First-principles data

## C14H13N3O2S (P-1)
r²SCAN+rVV10 results
distance to the next valence band: 0.00 eV

## C9H9Br3N2O3 (P-1, #2)
r²SCAN+rVV10 results
distance to the next valence band: 0.00 eV

## Na3Pm2TmSe6 (C2/m, #12)
r²SCAN+rVV10 results
distance to the next valence band: 0.00 eV

## La2Se2S (Cmc2_1, #36)
r²SCAN+rVV10 results
distance to the next valence band: 0.36 eV

## Sr3IO6 (R-3, #148)
r²SCAN results
distance to the next valence band: 1.58 eV

## C2H2ClN3 (Pca2_1, #29)
r²SCAN+rVV10 results
distance to the next valence band: 0.00 eV

## Ag2HgO2 (P43212)
r²SCAN results
distance to the next valence band: 0.13 eV

## Li5NCl2 (R-3m, #166)
r²SCAN results
distance to the next valence band: 0.00 eV

## RbLiZrSe3 (P2_1/m, #11)
r²SCAN+rVV10 results
distance to the next valence band: 0.00 eV

## CsTl(SeH)2 (I4/m)
r²SCAN+rVV10 results
distance to the next valence band: 0.05 eV

## C3H10N10O (P-1, #2)
r²SCAN+rVV10 results
distance to the next valence band: 0.09 eV

## La2MgZrO6 (R-3, #148)
r²SCAN results
distance to the next valence band: 0.16 eV

## Bi2SbS4Br (C2/m, #12)
r²SCAN+rVV10 results
distance to the next valence band: 1.02 eV

## HgN2Br2 (C2/m, #12)
r²SCAN+rVV10 results
distance to the next valence band: 0.27 eV

## Li5PSe4F2 (Amm2)
r²SCAN results
distance to the next valence band: 0.57 eV

## NaNb2O4(PO4) (P2_12_12_1, #19)
r²SCAN results
distance to the next valence band: 0.00 eV